an O vacancy near the interface of Hf0.5Zr0.5O2/SiO2 on Si(001), 0.9 Å into the amorphous SiO2 from interface 2, the first interface of SiO2 with Hf0.5Zr0.5O2, at a site bonded to 1 Si + 1 Zr, Fermi level at the VBM of Si, against O2 molecules
functional: r2SCAN
remark: one site in one model; includes a wider rearrangement of the stack; not checked against measurements
formation energy (charge +2): 3.44 eV

CHCC on the (100) surface of iridium
functional: RPBE//rev-vdW-DF2
remark: the same calculation in rev-vdW-DF2 missed its lab check
formation energy (against CH4(g) and H2(g)): 4.75 eV

cyclo[CCCH2CHCHCHCHCH2]/θ-CuAl2(101), Al/Cu termination
functional: optB88-vdW//rev-vdW-DF2
remark: the same calculation in rev-vdW-DF2 missed its lab check
formation energy (against CH4(g) and H2(g)): 9.05 eV

Ru(CH3NC(CH3)NCH2)(Me-amd)(CO)2 adsorbed on Ru(0001) precovered with 12.6 Si per nm², 1.59 nm² cell, Me-amd: N,N'-dimethylacetamidinate
functional: r2SCAN+rVV10//rev-vdW-DF2
remark: the same calculation in rev-vdW-DF2 missed its lab check on clean surfaces; the surface itself rearranges; the layer rearranges into a higher form than its reference, and a lower one may exist; an adsorbed state may be short-lived; the layer has a lower arrangement that the search missed; the search may have missed a lower arrangement of the layer
formation energy (against Ru(s), CH4(g), NH3(g), H2O(g) and H2(g)): 11.43 eV

SiH3SiH2 on Si-terminated Mo3Si(110) with a preadsorbed N(CH3)2 density of 3.7 × 10¹⁴ cm⁻², surface cell area 1.35 nm²
functional: optB88-vdW//rev-vdW-DF2
remark: the same calculation in rev-vdW-DF2 missed its lab check on clean surfaces; the layer rearranges into a higher form than its reference, and a lower one may exist; an adsorbate has partly split; the search may have missed a lower arrangement of the layer
formation energy (against SiH4(g) and H2(g)): -1.39 eV
change in adsorption energy from the clean surface (positive if weaker): 0.27 eV

hydrogen interstitial close to the amorphous La2O3/amorphous HfO2 interface, host a-HfO2, depth from interface 1: 5.2 Å, bonded neighbors: 1 O at q = +1, 3 Hf at q = -1, Fermi level: VBM of a-La2O3, reservoir: H2 molecules
functional: HSE06
remark: one site in one model; the H stays a proton, with its electrons on the stack's own atoms; not checked against measurements
formation energy (charge 0): 2.56 eV

MoCp2 adsorbed on Si-terminated Mo5Si3(110)
functional: optB88-vdW//rev-vdW-DF2
remark: the same calculation in rev-vdW-DF2 missed its lab check
formation energy (against Mo(s), CH4(g) and H2(g)): 9.89 eV

SiH2Cl on Si-terminated CoSi2(111) with a preadsorbed CO density of 3.6 × 10¹⁴ cm⁻², surface cell area 1.12 nm²
functional: r2SCAN+rVV10//rev-vdW-DF2
remark: the same calculation in rev-vdW-DF2 missed its lab check on clean surfaces
formation energy (against SiH4(g), HCl(g) and H2(g)): -1.56 eV
change in adsorption energy from the clean surface (positive if weaker): 0.33 eV

In_Al near the a-Al2O3/a-In3GaZn2O8 interface, 1.1 Å into the amorphous Al2O3 from interface 2, at a site bonded to 4 O, Fermi level at the VBM of amorphous In3GaZn2O8, against tetragonal In and fcc Al
functional: HSE06
remark: one site in one model; a hybrid's energy for a metal is a doubtful reference; not checked against measurements
formation energy (charge 0): 3.77 eV

Al(CH3CH(CH2)CH3) adsorbed on Al/Ru-terminated RuAl(110)
functional: optB88-vdW//rev-vdW-DF2
remark: the same calculation in rev-vdW-DF2 missed its lab check
formation energy (against Al(s), CH4(g) and H2(g)): 0.72 eV

V_O near the amorphous-Al2O3/ZnO(11-20) interface, 1.3 Å into the amorphous Al2O3 from interface 2, at a site bonded to 2 Al + 1 Zn, Fermi level at the VBM of ZnO, against O2 molecules
functional: r2SCAN
remark: one site in one model; a lower structure may be missing; not checked against measurements
formation energy (charge +2): 0.40 eV

SiIOCH(CH2N(CH3)2)(CH3) adsorbed on Ni/Si-terminated NiSi(010) (axes b < a < c)
functional: optB88-vdW//rev-vdW-DF2
remark: the same calculation in rev-vdW-DF2 missed its lab check; some starts fell apart, so it may be short-lived
formation energy (against CH4(g), NH3(g), H2O(g), SiH4(g), HI(g) and H2(g)): 0.64 eV

CHC(O)O adsorbed on Rh(100)
functional: optB88-vdW//rev-vdW-DF2
remark: the same calculation in rev-vdW-DF2 missed its lab check
formation energy (against CH4(g), H2O(g) and H2(g)): 2.41 eV

CH3CCHCCH2 adsorbed on the Al-terminated NiAl(100) surface
functional: r2SCAN+rVV10//rev-vdW-DF2
remark: the same calculation in rev-vdW-DF2 missed its lab check
formation energy (against CH4(g) and H2(g)): 4.34 eV

near-interface Ge vacancy in GeO2/Ge(001), 0.1 Å into the amorphous GeO2 from interface 2, at a site bonded to 1 Ge + 3 O, Fermi level at the VBM of Ge, against Ge
functional: HISS
remark: one site in one model; the defect moves or rebonds away from this site; not checked against measurements
formation energy (charge -1): 3.08 eV
formation energy (charge -2): 3.76 eV

CH2CH2OH adsorbed on the Mo(110) surface precovered with 10.7 × 10^14 CO/cm², surface cell area 1.12 nm²
functional: r2SCAN+rVV10//rev-vdW-DF2
remark: the same calculation in rev-vdW-DF2 missed its lab check on clean surfaces
formation energy (against CH4(g), H2O(g) and H2(g)): 1.82 eV
change in adsorption energy from the clean surface (positive if weaker): 0.91 eV

SiH2F on the (111) surface of platinum
functional: RPBE//rev-vdW-DF2
remark: the same calculation in rev-vdW-DF2 missed its lab check
formation energy (against HF(g), SiH4(g) and H2(g)): -1.81 eV

ZrCp2Cl adsorbed on Si-terminated ZrSi2(021) (axes c < a < b)
functional: r2SCAN+rVV10//rev-vdW-DF2
remark: the same calculation in rev-vdW-DF2 missed its lab check
formation energy (against Zr(s), CH4(g), HCl(g) and H2(g)): 7.86 eV

near-interface O interstitial in the m-HfO2(001)/a-SiO2 stack, 5.2 Å into the amorphous SiO2 from interface 2, bonded to 1 O + 2 Si at charge +1, bonded to 2 Si at charge -2, Fermi level at the VBM of monoclinic HfO2, against O2 molecules
functional: HSE06
remark: one site in one model; not checked against measurements
formation energy (charge +1): 1.58 eV
formation energy (charge 0): 1.37 eV
formation energy (charge -1): 4.33 eV

SiH2CH3 on Si-terminated IrSi(011) (cell axes b < a < c) pre-covered with 7.6 Si/nm², surface cell area 1.57 nm²
functional: RPBE//rev-vdW-DF2
remark: the same calculation in rev-vdW-DF2 missed its lab check on clean surfaces
formation energy (against CH4(g), SiH4(g) and H2(g)): 0.08 eV
change in adsorption energy from the clean surface (positive if weaker): 0.65 eV

CHCCC adsorbed on Sc/Si-terminated ScSi(010) (axes c < a < b)
functional: rev-vdW-DF2
remark: this method missed its lab check
formation energy (against CH4(g) and H2(g)): 6.27 eV

an O vacancy near the interface of Al2SiO5 on GaN(0001), 3.3 Å into the amorphous Al2SiO5 from interface 1, the Ga face, (0001), of GaN against Al2SiO5, at a site bonded to 2 Al + 1 Si, Fermi level at the VBM of GaN, against O2 molecules
functional: HISS
remark: one site in one model; includes a wider rearrangement of the stack; not converged with the cell's size; a lower structure may be missing; not checked against measurements
formation energy (charge +2): -0.45 eV

substitutional Cl on the O site in amorphous In-Ga-O (In:Ga = 1:2), O site, host d(O–Ga) = 1.88, 1.94, 2.03, 2.07 Å, EF = E_CBM, μ = ½E(Cl2) and ½E(O2)
functional: HISS
remark: a learned potential made the glass; not checked against measurements; one site in one model; includes a lasting rearrangement of the glass
formation energy (charge +1): 3.59 eV

interstitial O near the interface of SiO2 on Si0.5Ge0.5(001) strained to Si, 0.1 Å into the Si0.5Ge0.5 from interface 1, bonded to 2 Si at charge 0, bonded to 2 Si at charge -2, Fermi level at the VBM of Si0.5Ge0.5, against O2 molecules
functional: HISS
remark: one site in one model; not checked against measurements
formation energy (charge 0): -4.21 eV

SiH2I adsorbed on Co/Si-terminated CoSi(100) precovered with 8.5 Cl per nm², 1.17 nm² cell
functional: optB88-vdW//rev-vdW-DF2
remark: the same calculation in rev-vdW-DF2 missed its lab check on clean surfaces; the surface itself rearranges; the layer rearranges into a higher form than its reference, and a lower one may exist
formation energy (against SiH4(g), HI(g) and H2(g)): -0.35 eV
change in adsorption energy from the clean surface (positive if weaker): 2.19 eV

CH3C(CH)NC(CH2)NC(CH2)CH2 adsorbed on the Al/Cu-terminated (001) surface of η2-CuAl, indexed with b < c < a
functional: rev-vdW-DF2
remark: this method missed its lab check
formation energy (against CH4(g), NH3(g) and H2(g)): 7.85 eV

interstitial O near the interface of amorphous HfO2 on amorphous In2O3, 2.9 Å into the amorphous In2O3 from interface 2, bonded to 1 Hf + 2 In at charge +1, bonded to 4 In at charge -2, Fermi level at the VBM of amorphous In2O3, against O2 molecules
functional: HISS
remark: one site in one model; the defect moves or rebonds away from this site; not checked against measurements
formation energy (charge 0): 0.41 eV

WF on the Si-terminated tetragonal WSi2(112) surface at an initial O coverage of 9.6 atoms/nm², surface cell area 1.24 nm²
functional: rev-vdW-DF2
remark: this method missed its lab check on clean surfaces; the surface itself rearranges; the layer rearranges into a lower form than its reference; an adsorbed state may be short-lived; the search may have missed a lower arrangement of the layer; may include a further rebuilding of the surface
formation energy (against W(s), HF(g) and H2(g)): -0.20 eV
change in adsorption energy from the clean surface (positive if weaker): 0.60 eV

SiH2Cl adsorbed on Si-terminated tetragonal MoSi2(112) precovered with 3.6 (Cp) per nm², surface cell area 1.65 nm²
functional: optB88-vdW//rev-vdW-DF2
remark: the same calculation in rev-vdW-DF2 missed its lab check on clean surfaces; the search may have missed a lower arrangement of the layer
formation energy (against SiH4(g), HCl(g) and H2(g)): -0.93 eV

Hf_Zn near the a-HfO2/a-InGaZn4O7 interface, 7.0 Å into the amorphous InGaZn4O7 from interface 1, at a site bonded to 4 O, Fermi level at the VBM of amorphous InGaZn4O7, against hcp Hf and hcp Zn
functional: HISS
remark: one site in one model; a hybrid's energy for a metal is a doubtful reference; not checked against measurements
formation energy (charge +2): -11.47 eV

an O vacancy in amorphous Ga-Sn-Zn oxide (Ga:Sn:Zn = 1:2:4), mean over sites, Fermi level at the conduction band minimum, against ½O2
functional: DD-PBE0
remark: a learned potential made the glass; not checked against measurements; some of its traps are shallow in r2SCAN, and may ionise in a larger cell
formation energy (charge 0): 3.43 eV

interstitial Si near the interface of SiO2 on Si(001) (model 3), 0.2 Å into the amorphous SiO2 from interface 1, bonded to 2 O + 2 Si at charge +2, bonded to 1 O + 2 Si at charge 0, Fermi level at the VBM of Si, against Si
functional: HSE06
remark: one site in one model; not checked against measurements
formation energy (charge +2): 2.73 eV
formation energy (charge 0): 2.33 eV